c-boron nitride, Ni_B, charge +1, spin 1, about Cs symmetry, nucleus: N with 4 B at 1.55 to 1.57 Å, 3.97 Å from the atom with the most spin, mean of 2 alike
functional: DD-PBE0 on HSE06 geometries
isotropic ¹⁴N hyperfine coupling a: 2.22 MHz
axial ¹⁴N hyperfine coupling b (A∥ = a + 2b): 0.71 MHz
quadrupole coupling eQVzz/h of ¹⁴N: -0.20 MHz
net spin on the atom (in its Voronoi cell): 0.020 electrons

a-GaZnO (Ga:Zn = 2:1), O atom (bonded to 1 Ga and 2 Zn at 1.82 to 1.94 Å), defect-free, quenched sample 5
functional: r2SCAN with semicore states
remark: such values missed their lab check; a learned potential made the glass
quadrupole coupling C_Q of ¹⁷O: 3.93 MHz

diamond-cubic germanium (Fd-3m), Mn_i, at the measured lattice, charge +2, spin 5/2, about Td symmetry, nucleus: Mn with 10 Ge at 2.57 to 2.88 Å, part of the defect and with the most spin
functional: PBEsol on HSE06 geometries
remark: transition-metal guests' couplings missed their lab check; the orbital term is left out, and may be large
isotropic ⁵⁵Mn hyperfine coupling a: -67.5 MHz
axial ⁵⁵Mn hyperfine coupling b (A∥ = a + 2b): 0.00 MHz

a-GaZnO (Ga:Zn = 5:1), Ga atom (bonded to 4 O; 3.36 Å from the defect) at interstitial H (charge -1; as a hydroxyl; nearest metals Ga at 2.2 Å, Zn at 2.5 Å, Ga at 2.5 Å, Ga at 2.7 Å and Ga at 3.1 Å)
functional: r2SCAN
remark: such values missed their lab check; a learned potential made the glass; metals trap two of the electrons; includes a lasting rearrangement of the glass
quadrupole coupling C_Q of ⁷¹Ga: 8.7 MHz
field-gradient asymmetry η: 0.18

amorphous SiOₓ with x = 1.5 (modelled as Si44O66), one NH3 molecule, at one cell's lowest site, centred 2.47 Å from the nearest atom of the undisturbed glass, closest contact N to Si 2.18 Å
functional: r2SCAN+rVV10
remark: not checked against measurements; the glass is a bond-switching model
solution energy (from the free gas, negative if bound): -0.69 eV
zero-point correction to the solution energy: 0.13 eV

O-vacancy defect close to the Al2O3 (amorphous)/SnO(001) heterointerface, 2.7 Å into the SnO from interface 1
functional: HISS
remark: one site in one model; one charge is only metastable; includes a wider rearrangement of the stack; the same calculation in HSE06 missed its lab check
transition level above valence band of SnO (+1/0): 1.30 eV

perovskite BaTiO3:La,Sc (2 La_Ba + 2 Sc_Ti per 8 f.u.), one quasi-random cell, stress-free, space group Cm, pseudocubic axes a ≤ b ≤ c, single domain at 0 K and fixed strain
functional: LDA
remark: the same calculation in r2SCAN+rVV10 missed its lab check; seems to include a switch that may be irreversible; the cell is polar, so this may be a frozen ferroelectric's response
permittivity between fields of ±1 MV/cm (along a): 230
polarization induced by 1 MV/cm (along a, in the stiffer sense): 7.45 μC/cm²
energy density stored at 1 MV/cm (along a, in the stiffer sense): 3.35 J/cm³
polarization induced by 1 MV/cm (along a, in the softer sense): 33.12 μC/cm²
energy density stored at 1 MV/cm (along a, in the softer sense): 4.93 J/cm³

Sr5Ti4O13:K,Ta (RP structure, 2 K_Sr and 2 Ta_Ti per 2 f.u.), lowest arrangement found, stress-free, space group C2
functional: r2SCAN+rVV10
remark: not checked against measurements
mean bond length of Ta: 1.973 Å
shortest bond of Ta: 1.881 Å
effective coordination number of Ta: 5.8
largest displacement of Ta from its ideal site: 0.14 Å
largest displacement of O from its ideal site: 0.33 Å

N at the coincidence interface of Cu(111) with N-terminated wurtzite AlN(000-1), most stable interstitial site, one solute atom per 0.72 nm², matched at 13:9 surface cells, rotated by 13.9°, AlN strained by -2.2% and -2.2%
functional: r2SCAN
remark: not checked against measurements; an idealized interface, with no sites tried inside the AlN; the cell's two interfaces act on each other across the thin layer
segregation energy from an interstitial site in bulk Cu (negative if bound): -0.55 eV

ruthenium monosilicide (Pm-3m), I diffusing interstitially, at rest I takes a site of Si and pushes that atom out
functional: r2SCAN+rVV10 + harmonic transition-state theory on rescaled r2SCAN geometries and vibrations
remark: not checked against measurements; the small cell strains the interstitial, raising its energy; the small cell strains the saddle, raising its energy; one saddle of the network is mostly a move of host atoms, with an assumed prefactor; most of the impurity would be trapped at vacancies, so a measured diffusivity would be lower
log10 of the diffusivity in m²/s (100 °C): -32.5
log10 of the diffusivity in m²/s (400 °C): -21.4
log10 of the diffusivity in m²/s (800 °C): -16.3
activation energy of diffusion (Arrhenius slope at 400 °C): 1.84 eV
log10 of the diffusion prefactor D0 in m²/s (400 °C): -7.7

tin cluster (n = 2) on a monolayer MoSe2 support, lowest form found, unreacted with the surface
functional: PBEsol
remark: the same calculation in r2SCAN+rVV10 missed its lab check
binding energy per atom against isolated adatoms (positive if bound): 0.95 eV
energy to detach one atom as an isolated adatom: 1.90 eV

bixbyite diindium trioxide (Ia-3), Pd_In, charge 0, spin 1/2, on the In site with 6 O at a mean 2.18 Å, about Ci symmetry, nucleus: O with 1 Pd at 2.06 Å and 3 In at 2.17 to 2.24 Å, 2.06 Å from the atom with the most spin, mean of 2 alike
functional: r2SCAN on HSE06 geometries
remark: in a test radical the isotropic part was over 25% off the all-electron value
isotropic ¹⁷O hyperfine coupling a: -15.2 MHz
axial ¹⁷O hyperfine coupling b (A∥ = a + 2b): -3.00 MHz